Computed values

When the (11-20) face of AlBN<sub>2</sub> in R3m (5.7 Å film) is calculated with PBEsol, the surface energy per unit area is 1.0 J/m².
We ran r2SCAN+SOC on the (101) face of PtMo in P4/mmm (6.8 Å film) and found that its surface energy per unit area is 2.4 J/m².
When the (10-11) surface of Ba2SeH2 in P-3m1 (10.4 Å film) is calculated with SCAN+rVV10 (remark: doubtful: it includes the strain energy of another functional's geometry), the surface energy per unit area is 0.8 J/m².
When the (100) face of Cu<sub>2</sub>CeSi<sub>2</sub> in I4/mmm (8.1 Å film) is calculated with MS-PBEl (remark: doubtful: it includes the strain energy of another functional's geometry), the surface energy per unit area is 1.7 J/m².
When the (110) face of ZnCaBa in P4/nmm (8.1 Å film) is calculated with r2SCAN, the surface energy per unit area is 0.5 J/m².
When the (010) surface of InGaSe3 in Cc (11.9 Å film) is calculated with r2SCAN, the surface energy per unit area is 0.3 J/m².
We ran PET-OMat-S (machine-learned potential) on the (100) surface of YCoGe2 in Cmcm (8.2 Å film) and found that its surface energy per unit area is 1.1 J/m².
When the (10-10) face of Bi<sub>2</sub>CuCs<sub>5</sub> in R-3m (5.6 Å film) is calculated with PBEsol, the surface energy per unit area is 0.2 J/m².
When the (100) face of RuMoV in P4/nmm (7.5 Å film) is calculated with PBEsol, the surface energy per unit area is 3.2 J/m².
When the (010) face of Li<sub>3</sub>SbNi<sub>2</sub>O<sub>6</sub> in C2/m (13.4 Å film) is calculated with r2SCAN+rVV10, the surface energy per unit area is 1.6 J/m².
We ran HSE12s on the (110) face of InRh<sub>5</sub>Ta<sub>4</sub> in P4/mmm (6.1 Å film) (remark: doubtful: it includes the strain energy of another functional's geometry) and found that its surface energy per unit area is 2.4 J/m².
When the (10-10) surface of Ti2Al in P-62m (8.7 Å film) is calculated with PET-OMat-S (machine-learned potential), the surface energy per unit area is 1.7 J/m².
When the (010) surface of Zn5SSe2Te2 in Cm (6.1 Å film) is calculated with PET-OMat-S (machine-learned potential), the surface energy per unit area is 0.3 J/m².
When the (100) face of CoRuSi<sub>2</sub> in P2<sub>1</sub> (9.1 Å film) is calculated with PBEsol, the surface energy per unit area is 2.7 J/m².
We ran SevenNet-l3i5 (machine-learned potential) on the (100) face of ScGdSi in I4/mmm (4.2 Å film) and found that its surface energy per unit area is 0.9 J/m².
When the (10-11) face of corundum-type V<sub>2</sub>O<sub>3</sub> (6.0 Å film) is calculated with PET-OMat-S (machine-learned potential), the surface energy per unit area is 1.7 J/m².